Computed values

When Rh2Pd13 (P-1) is calculated with r²SCAN, the distance between nearest rhodium atoms is 2.69 Å, the distance between nearest palladium atoms is 2.73 Å and the minimum Rh–Pd interatomic distance is 2.73 Å. When SrPd2Zn9 (I4_1/amd) is calculated with r²SCAN, the minimum Pd–Zn interatomic distance is 2.59 Å and the minimum Sr–Zn interatomic distance is 3.35 Å. When ScMn4P2 (P4_2/mnm) is calculated with r²SCAN, the minimum Mn–P interatomic distance is 2.33 Å and the minimum Sc–P interatomic distance is 2.79 Å. When Li2Zr2Ni2GaAl (P-4m2) is calculated with r²SCAN, the minimum Li–Ga interatomic distance is 2.63 Å, the minimum Li–Zr interatomic distance is 2.63 Å, the minimum Ni–Al interatomic distance is 2.63 Å and the minimum Zr–Ni interatomic distance is 2.63 Å. When Ca2AcPaP4 (P2/m) is calculated with r²SCAN+rVV10, the minimum Pa–P interatomic distance is 2.75 Å, the minimum Ca–P interatomic distance is 2.90 Å and the minimum Ac–P interatomic distance is 3.02 Å. We ran r²SCAN on TiNbGeC (P-6m2) and found that its minimum Ti–C interatomic distance is 2.12 Å, its minimum Nb–C interatomic distance is 2.20 Å, its minimum Ti–Ge interatomic distance is 2.73 Å and its minimum Nb–Ge interatomic distance is 2.76 Å. We ran r²SCAN+rVV10 on BaSrNi (C2/m) and found that its distance between nearest nickel atoms is 2.29 Å, its minimum Ba–Ni interatomic distance is 2.98 Å and its minimum Sr–Ni interatomic distance is 3.01 Å. When NaRa3PdO6 (R-3c) is calculated with r²SCAN, the minimum Pd–O interatomic distance is 2.02 Å, the minimum Na–O interatomic distance is 2.45 Å and the minimum Ra–O interatomic distance is 2.78 Å. When Ca2Pd4P3 (I-4m2) is calculated with r²SCAN, the minimum Pd–P interatomic distance is 2.29 Å and the minimum Ca–P interatomic distance is 3.09 Å. When RuOF2 (P2_1/c) is calculated with r²SCAN, the minimum Ru–O interatomic distance is 1.80 Å and the minimum Ru–F interatomic distance is 1.99 Å. When CaPt5As2 (Immm) is calculated with r²SCAN, the minimum Pt–As interatomic distance is 2.37 Å and the minimum Ca–As interatomic distance is 3.15 Å. We ran r²SCAN on Sr2Cu4GaSi3 (P-4m2) and found that its minimum Cu–Si interatomic distance is 2.42 Å, its minimum Cu–Ga interatomic distance is 2.48 Å and its minimum Sr–Cu interatomic distance is 3.19 Å.